DFT results

Task: estimate the one-shot HSE06 on r2SCAN+rVV10 orbitals and geometries result for a free-standing (101) film of 8 cation layers cut from polar orthorhombic (Pca21) ZrO2 (polar axis c, with 5 H2O taken up on each face per 37 Å² cell) (remark: this method missed its lab check; it may have no barrier to the lower form; some molecules are loosely bound and turn easily; sensitive to the arrangement of H; only metastable; the k-mesh can miss a band edge).
Answer: IP (bulk VBM, P⁺ surface) 5.35 eV and bulk-based ionization potential (IP) of the negative polar face 8.93 eV

Q: What does one-shot HSE06 on r2SCAN+rVV10 orbitals and geometries give for an antipolar Pbca HfO2 (100) slab in vacuum (6 cation layers) (each surface loses 2 O per 26 Å² cell and gains 2 F per O lost, hkl referred to a 10.0 × 5.2 × 5.0 Å cell) (remark: this method missed its lab check; the k-mesh can miss a band edge)?
A: The ionization energy from the bulk VBM averaged over both surfaces is 8.65 eV.

Q: What does one-shot HSE06 on r2SCAN+rVV10 orbitals and geometries give for a free-standing (-111) slab of monoclinic (P21/c) Hf0.5Zr0.5O2 with 5 cation layers (alternating planes of hafnium and zirconium, uptake of 3 NH3 per 44 Å² cell on each face) (remark: not checked against measurements; sensitive to the arrangement of H; the k-mesh can miss a band edge)?
A: The ionization potential (IP) at the face with the higher vacuum level is 5.18 eV, the IE (lower-E_vac face) is 5.15 eV, the electron affinity (EA) at the higher-vacuum-level face is 0.77 eV, the electron affinity (EA) on the lower-vacuum-level side is 0.75 eV and the calculated electronic band gap (counting any surface states) is 4.41 eV.